Simulation summary

LAK gives TaMo in Cmmm an average DOS within approximately ±0.2 eV of the Fermi level of 0.776 states/eV per atom and a mean carrier speed at the Fermi energy of 6.126 10⁵ m/s.

r²SCAN predicts that cubic diamond (carbon) has a one-third of the trace of the high-frequency dielectric tensor of 5.779, a static refractive index n(0) averaged over directions of 2.404 and a birefringence (n<sub>e</sub> − n<sub>o</sub>) of 0.000. In the lab, it shows an electronic permittivity of 5.66 (diamond, square of refractive index) and a refractive index of 2.417 (diamond, white light). In the lab, C (graphite, P63/mmc) shows a size of the birefringence of 0.5 (single crystal).

HSE06 gives beta-WB in Cmcm (-0.5% uniaxial strain along [001]) (remark: without LO-TO splitting) a top zone-centre optical mode of 683 cm⁻¹.

HSE06+D3(BJ) gives WTiS<sub>2</sub>Se<sub>2</sub> in P-6m2 a lowest zone-center optical phonon frequency (negative if imaginary) of 30.42 cm⁻¹.

GGA-PBEsol gives MgLu<sub>2</sub>SiO<sub>6</sub> in R-3 a m<sub>e</sub>* of 0.40 m₀.

HSE06 gives Ba<sub>2</sub>Sr<sub>2</sub>AsBiO in Imm2 a mean atomic volume of 32.8 Å^3/atom.

PET-MAD-S 1.6+D3(BJ) (machine-learned potential) gives La<sub>2</sub>WN<sub>4</sub> in Fddd a lowest zone-center optical phonon frequency (negative if imaginary) of 56.96 cm⁻¹.

PET-OMat-S (machine-learned potential) predicts that Zr<sub>4</sub>Si<sub>2</sub>CN in P-3m1 (at the lattice parameters of Ti<sub>4</sub>Si<sub>2</sub>CN) (remark: without LO-TO splitting) has a top zone-centre optical mode of 723 cm⁻¹.

GGA-PBEsol predicts that Zr<sub>3</sub>VP<sub>4</sub> in P3m1 has a ΔH<sub>f</sub> of -1.28 eV atom⁻¹.

DD-r²SCANH predicts that cinnabar-type HgSe in P3221 (+3% biaxial strain in the (11-20) plane) has a calculated direct band gap of 1.810 eV. In experiments on unstrained HgSe (F-43m), the band gap is 0.0 eV (zero-gap material).

HSE06+D3(BJ) gives TiVS<sub>4</sub> in P2/m a magnetic moment per atom of 0.17 μB/atom.

mBEEF gives ordered Cd<sub>0.5</sub>Zn<sub>0.5</sub>S<sub>0.75</sub>Se<sub>0.25</sub> in Amm2 a ΔH<sub>f</sub> of -0.77 eV atom⁻¹.